Within PBEsol, a (010) slab of Ag5In2Sn2 (P-1) (5.1-Å-thick slab) is found to have an average distance from each atom to its closest neighbor of 2.811 Å, a slab thickness d between the centres of the outermost atoms of 3.258 Å and a minimum atomic pair distance r_min of 2.768 Å.
Within HSE12s, the (010) surface of CdHgZn3Te5 (Cm) (8.8 Å film) is found to have an electron affinity χ of 3.5 eV.
Mo2CrWMn2Al2 (P-4m2) was studied in PBEsol+DMFT, where its calculated VBM–CBM gap equals 0.0 eV.
Within r2SCAN+D3(BJ), Mo substituting for P (Mo_P) in PH4I (P4/nmm) (site fraction 1/8) is found to have a net spin magnetisation per cell of 1 μB.
NbNi3 (P6_3/mmc) was studied in mBEEF, where its DOS within ~0.4 eV of E_F equals 0.544 states/eV per atom.
P substituting for Si (P_Si) (site 8 of 10) in SnGeSi10 (Pmm2) (site fraction 1/20) was studied in LDA (remark: doubtful), where its net spin magnetisation per cell equals 0.086 μB and its largest local magnetic moment (spin contribution) equals 0.025 μB.
SnCd2HgSe4 (I-4) was studied in CAM-B3LYP, where its calculated VBM–CBM gap equals 3.5 eV.
A (100) slab of IrCo (Pnma) (9.1-Å-thick slab) was studied in r2SCAN+rVV10, where its DOS within ~0.2 eV of E_F equals 1.190 states/eV per atom, its spin polarisation in the vicinity of the Fermi level equals 6.35 % and its largest local magnetic moment (spin contribution) equals 2.076 μB.
C substituting for O (site 1 of 4) in CaAl4O7 (C2/c) (1 in 28) was studied in DD-r2SCANH, where its calculated widest gap in the density of states around E_F equals 5.263 eV, its calculated HOMO-LUMO gap equals 5.263 eV, its net spin magnetisation per cell equals 2 μB and its largest local magnetic moment (spin contribution) equals 1.073 μB.
K2Cd2STe2 (C2/m) was studied in PBEsol, where its m_h* (harmonic average over directions) equals 0.450 m₀, its modulus of rigidity (Hill average) equals 7.34 GPa, its isotropic Young's modulus in the Voigt–Reuss–Hill (VRH) scheme equals 19.55 GPa, its Poisson's ratio (Voigt–Reuss–Hill average) equals 0.331, its isotropic aggregate V_P equals 2.597 km s⁻¹ and its shear sound speed (polycrystalline) equals 1.306 km s⁻¹.
Ga2BP2As (I-4m2) was studied in HSE06, where its calculated VBM–CBM gap equals 1.2 eV.
La substituting for Ba (La_Ba) (5-fold site) in Ba2OFAt (C2/m) (site fraction 1/12) was studied in optB86b-vdW (remark: doubtful: the k-mesh, or the interpolation on it, may be too coarse), where its net spin magnetisation per cell equals 0.925 μB.
A (110) slab of Ni2CuSb (Fm-3m) (10.4-Å-thick slab) was studied in HSE06, where its DOS within ~0.2 eV of E_F equals 0.363 states/eV per atom.
BaPt2GeBi (P2_1/m) was studied in PET-OMat-S (machine-learned potential), where its formation energy equals -0.7 eV/atom.
Hf3WPd4Si4 (Pm) was studied in HSE12, where its cell volume per atom equals 15 Å^3/atom.
Within r2SCAN+D3(BJ), P substituting for Te (P_Te) (site 2 of 4) in Sb6S2Te7 (C2/m) (site fraction 1/21) (remark: doubtful: the cells may differ in a second way, such as a distortion that only some of them made, so their differences needn't come from the stated change) is found to have a ΔE_sub of 0.9 eV.
Within v2-sregTM, a (100) slab of Ba3Pd7In2 (film thickness ~14 Å, plane indexed on the ordered lattice) (remark: doubtful: a label or description may not fit the structure that was computed) is found to have a DOS within ~0.2 eV of E_F of 0.490 states/eV per atom.
Within HSE06, Ta substituting for W in WCrCo2 (P4/mmm) (1 in 8) is found to have a ΔE_sub of -0.6 eV.
A (100) slab of FrNa2Bi (Pmmn) (8.2-Å-thick slab) was studied in PBEsol, where its surface energy γ equals 0.3 J/m2.
Within PBEsol, ZrNbI6 (C2/m) is found to have a DOS within ~0.4 eV of E_F of 0.762 states/eV per atom.
A neutral Au interstitial (Au_i) in Au2Zn3Sn2 (P6_3/mmc) (pure-element reservoirs, 42-atom supercell) was studied in vdW-DF-C09 (remark: doubtful: it includes the strain energy of another functional's geometry), where its formation energy equals 0.2 eV.
Within LDA, S substituting for Se (site 1 of 3) in Cd4Se3Te (Pc) (1 in 12) is found to have a calculated widest gap in the density of states around E_F of 0.275 eV and a calculated HOMO-LUMO gap of 0.275 eV.
Within LDA, Co2PtAl4 (C2/m) is found to have a calculated VBM–CBM gap of 0.0 eV.
A (100) slab of BaCo2Ga5 (Immm) (8.1-Å-thick slab) was studied in MACE-MPA-0 (machine-learned potential), where its surface energy γ equals 0.9 J/m2.